GGA-PBEsol gives the band of the rock of CH3 bonded to C (mixed with the twist of CH2 bonded to C and Zn; the highest in wavenumber of 5 such; one mode per cell) at the reacting site after the step ZnEt2 → ZnEt* + Et* on bare Mo(110) (1.1 nm² cell) (remark: not checked against measurements; the product may have lower forms) an IR intensity per cell from the dynamic dipole normal to the surface of 0.0 km/mol.
HSE gives Tc on Al's site in α-Al2O3 (R-3c) (charge +1, spin 3/2, about C3 symmetry, nucleus: Tc with 6 O at 1.96 to 2.00 Å, part of the defect and with the most spin) (remark: not checked against measurements) a ⁹⁹Tc quadrupole coupling χ = eQV_zz/h of -2.45 MHz and an electric field gradient asymmetry parameter of 0.00.
r2SCAN on HSE06 geometries predicts that the Al_Ga–Be_Ga center in monoclinic Ga2O3 (charge +1, spin 1, on the Ga site with 4 O at a mean 1.84 Å and the Ga site with 6 O at a mean 2.00 Å, about C1 symmetry, nucleus: O with 1 Be at 1.80 Å and 2 Ga at 2.16 to 2.18 Å, with the most spin) (remark: in a test radical the isotropic part was over 25% off the all-electron value) has an isotropic hyperfine interaction with the oxygen-17 nucleus of -52.8 MHz and a ¹⁷O anisotropic hfi parameter (A∥ − a)/2 of -60.6 MHz.
r²SCAN gives the Ge_Al–Ti_Al center in wurtzite AlN (P6_3mc, hexagonal) (most stable geometry for each charge state) (remark: not checked against measurements) a ΔV_rel (q = +1, E_F = E_V) of 5.4 Å3, a relaxation volume (charge state +1, electron reservoir at the CBM) of 12.2 Å3, a biaxial strain coefficient of the formation energy ((001) plane, tensile strain positive) in charge state +1, Fermi energy at the valence-band maximum of -41 meV/%, a dE_f/dε for uniaxial stress ∥ [100] (ε > 0 in tension, q = +1, E_F = E_VBM, min. over orientations) of -26 meV/% and a max. dE_f/dε over orientations (uniaxial stress ∥ [100], tensile ε > 0, q = +1, E_F = E_VBM) of -9 meV/%.
r2SCAN with HSE06 band edges gives Bi_Se in sphalerite ZnSe (dopant-favourable growth limit, (Δμ_Bi, Δμ_Se) = (0, -1.7) eV with respect to the elements) (remark: an unsure finite-size correction; not checked against measurements) a defect formation energy at the valence band maximum (q = +3) of 1.06 eV.
r²SCAN predicts that an H interstitial defect near the Al2O3–In0.5Ga0.5As(110) interface (8.0 Å into the In0.5Ga0.5As from interface 2, the lower (110) face of In0.5Ga0.5As against Al2O3, bonded to 1 As at charge +1, bonded to 1 Ga at charge -1) (remark: one site in one model; its depth differs with its charge; the same calculation in HSE06 missed its lab check) has an effective electron correlation energy, U_eff, of the defect in charge state 0 of -0.73 eV.
r2SCAN+rVV10 predicts that an isolated slab with 8 metal-atom layers built from bulk ferroelectric Pca21 Hf0.5Zr0.5O2 in the (101) orientation (P ∥ c, alternating Hf/Zr planes, 3 HCl(ads)/37 Å² on each face) (remark: not checked against measurements; it may have no barrier to the lower form; only metastable) has an average cation Bader charge in cation layer 7 (counted from the positive polar surface) of 2.69 e and an average cation Bader charge in cation layer 8 (counted from the positive polar surface) of 2.61 e.
harmonic transition-state theory on rev-vdW-DF2 predicts that the reaction Rh(EtCp)* + O* → Rh(cyclo[C(CHCH3)CHCHCHCH])* + OH* on Rh(100) (remark: this method missed its lab check on barriers; an adsorbate's ring lies on the surface, and has nearly left its metal; the barrier may be too low, as DFT didn't follow the whole path) has a 300 °C reverse rate constant per site at unit coverages, log10(k/s⁻¹) of 0.5.
binary-encounter-Bethe (BEB) theory on G0W0 levels//ωB97X-D3(BJ) gives gaseous Sn(OH)(acac) (name: (acetylacetonato)(hydroxo)tin) (remark: this method missed its lab check) a maximum total EI cross section of 21.4 Å².
r2SCAN+rVV10 on rescaled rev-vdW-DF2 geometries predicts that Br substituting for one N atom 4.8 Å below the N-terminated (10-11) surface of TaN in the ε phase (remark: the same calculation in rev-vdW-DF2 missed its lab check on pure metals) has a substitutional formation energy of Br on the N site, referenced to HBr(g) − ½ H2 for Br and NH3(g) − 3/2 H2 for N of 7.88 eV.
r2SCAN+rVV10 predicts that WF6 adsorbed on bare TaC(100) (coverage 0.78 per nm², intact) (remark: this method missed its lab check) has an adsorption energy E_ads (negative = exothermic) of -3.66 eV.
RPBE at r2SCAN's lattice predicts that the N_O–Y_Hf center in hafnon (HfSiO4) (charge state 0, Cs symmetry) has a bond length r(N–Si) in the defect centre of 1.741 Å.
HSE predicts that Mo_Ga in wurtzite GaN (charge +2, spin 1/2, about Cs symmetry, nucleus: Mo with 4 N at 1.90 to 1.93 Å, part of the defect and with the most spin) (remark: transition-metal guests' couplings missed their lab check; the orbital term is left out, and may be large) has an isotropic ⁹⁵Mo hyperfine coupling a of 67.8 MHz and an anisotropic ⁹⁵Mo hyperfine constant b (A∥ = a + 2b) of 30.2 MHz.
transition-state theory on HSE06-D3(BJ)//r2SCAN+rVV10 with a ωB97M-V cluster correction gives the etch step Cl2(g) → Cl (held as an anion, near the surface but with no covalent bond to it) + Cl (on the site's own Ge and its neighbour Si), with the surface's Ge-Si (the named bond) parted (the first reaction of Cl2 near the Ge-Si dimer bond of (*Si)2(*SiCl)GeCl) on Si0.5Ge0.5(100)-(2×1) with one Cl per dimer atom (near the site: one Si atom starts bonded to Cl at 2.04, Ge at 2.38, Ge at 2.39, Ge at 2.46 Å, 1.22 nm² cell) (remark: r2SCAN+rVV10 missed its lab check on barriers; another bond may react more easily; one random arrangement of the alloy) a common logarithm of the reaction frequency per free site in s⁻¹ at 25 °C, gas supplied at 1 Torr of -10.5, a common logarithm of the reaction frequency per free site in s⁻¹ at 250 °C, gas supplied at 1 Torr of -4.9, a common logarithm of the reaction frequency per free site in s⁻¹ at 600 °C, gas supplied at 1 Torr of -1.8, a log10 of the kinetic constant in s⁻¹ for the adsorbed molecule passing over the barrier at 25 °C of -3.4 and a log10 of the kinetic constant in s⁻¹ for the adsorbed molecule passing over the barrier at 250 °C of 3.1.
transition-state theory on r2SCAN+rVV10 predicts that the ligand transfer F* + SiHCl(CH3)2 → Cl* + SiHF(CH3)2, which hands Cl to a top Pb atom (originally bonded to 7 F) on (111) crystal plane of beta-phase PbF2, as a surface (1.35 nm² surface cell) (remark: this method missed its lab check on barriers) has a common logarithm of the reaction frequency per free site in s⁻¹ at 150 °C, gas supplied at 1 Torr of -0.1, a common logarithm of the reaction frequency per free site in s⁻¹ at 250 °C, gas supplied at 1 Torr of -0.1, a common logarithm of the reaction frequency per free site in s⁻¹ at 350 °C, gas supplied at 1 Torr of 0.0, a log10 of the kinetic constant in s⁻¹ for the adsorbed molecule passing over the barrier at 150 °C of 6.6, a log10 of the kinetic constant in s⁻¹ for the adsorbed molecule passing over the barrier at 250 °C of 7.6 and a log10 of the kinetic constant in s⁻¹ for the adsorbed molecule passing over the barrier at 350 °C of 8.2.
B3LYP-D4/C-PCM gives the first transition state in the aqueous cleavage of the Si-C bond of Si(OH)3-CH2SiH3 (a cluster model of SiC or SiCO) by water (6 further explicit waters, in pure water, associative path; at this point: Si-O forms) a Si–C_LG distance (LG: leaving group) of 1.857 Å, an imaginary-mode frequency ν_i (magnitude) of 103 1/cm, a Si-O distance (forming bond) of 2.379 Å and a ∠(forming bond, bond to LG) of 83 °.
r2SCAN+rVV10 on rescaled rev-vdW-DF2 geometries predicts that S out-diffusion at Si-terminated TaSi2(10-12) (S areal density 1.0 nm⁻², from the energetically preferred site 2.15–4.3 Å below the surface to that in the top 2.15 Å) (remark: not checked against measurements; a host atom moved far off its site; metastable, as a structure with a displaced host atom lies over 1 eV lower; the saddle leads to a state with a displaced host atom; not the effective barrier, as the route passes a lower minimum that would trap the atom) has an energy of the saddle point relative to the starting site, without zero-point energy of 0.12 eV.
HSE06 on r2SCAN geometries predicts that an O atom (bonded to 3 Ga; 2.47 Å from the defect) at interstitial H (charge +1; as a hydroxyl; nearest metals Ga at 2.4 Å, In at 2.6 Å, Ga at 3.1 Å, Ga at 3.2 Å and In at 3.2 Å) in amorphous In-Ga oxide (In:Ga = 1:2) (remark: such values missed their lab check; a learned potential made the glass; includes a lasting rearrangement of the glass) has a C_Q(¹⁷O) of 5.12 MHz.
harmonic transition-state theory on RPBE//rev-vdW-DF2 predicts that the reaction Al(hfac)Cl* → AlCl* + hfac* on Al/Cu-terminated θ-CuAl2(101) (hfac: hexafluoroacetylacetonate) (remark: the surface itself rearranges; the saddle has no imaginary mode on a rigid slab) has a 300 °C reverse rate constant per site at unit coverages, log10(k/s⁻¹) of 10.0.
r2SCAN+rVV10 predicts that Hf0.5Zr0.5O2 in the polar orthorhombic (Pca2₁) phase with anion-site N (3.12%) and compensating vacancies on 1.56% of the O sites ((001) film, 0% biaxial strain, Hf16Zr16O61N2 SQS cell, homogeneous polarization switching with polar and spacer layers interchanged) (remark: not checked against measurements) has a polarisation switching barrier of 65.7 meV per formula unit, an energy of the polarization-reversed state with respect to the starting state, for a fixed dopant arrangement of 33.6 meV per formula unit and a spontaneous polarization P_s (half the switched charge along c) of 51.6 μC cm⁻².
r²SCAN gives Pd migration by the interstitial mechanism in cubic Sc2O3 (Ia-3) (path: the lowest for long-range travel, charge 0) (remark: a rival form or path lies close; not checked against measurements) a migration volume ΔV_m = ∂E_m/∂P of 4.1 Å3, a dE_m/dε for in-plane biaxial strain, (001) plane (ε > 0 in tension, min. over orientations) of -78 meV/%, a dE_m/dε for in-plane biaxial strain, (001) plane (ε > 0 in tension, max. over orientations) of -20 meV/%, a smallest signed change in migration barrier per unit tensile strain over all orientations, uniaxial stress along [110] of -129 meV/% and a max. dE_m/dε over orientations (uniaxial stress ∥ [110], tensile ε > 0) of 70 meV/%.
RPBE//rev-vdW-DF2 gives SiN(CH3)2 adsorbed on CsCl-type RuSi(110), Ru/Si termination, Si precoverage 14.4 nm⁻² (surface cell area 0.97 nm²) (remark: the same calculation in rev-vdW-DF2 missed its lab check on clean surfaces; the surface itself rearranges) an energy of formation from CH4(g), NH3(g), SiH4(g) and H2(g) of 2.27 eV and a change in adsorption energy relative to the clean surface (positive = weaker binding) of 0.87 eV.
r²SCAN predicts that one Cl atom replacing one O atom in amorphous In-Ga-Zn oxide (In:Ga:Zn atomic ratio 1:3:2) (O site with Ga–O = 1.89 Å and Zn–O = 1.99, 1.99, 2.00 Å before defect formation) (remark: a learned potential made the glass; not checked against measurements; one site in one model; may include the glass's own relaxation; includes a lasting rearrangement of the glass) has a Fermi level, counted upwards from the conduction band minimum, at which the ion takes two electrons and parts into a neutral O vacancy and a distant ion (charge +1) of 0.57 eV.
rev-vdW-DF2 predicts that H adsorbed at the Ni termination of δ-Ni2Si(100) (b < a < c axis convention) in the presence of 5.7 pre-adsorbed CO per nm² (surface cell area 1.05 nm²) has a nearest surface Ni distance from adsorbate H of 1.62 Å and a nearest surface Si distance from adsorbate H of 1.70 Å.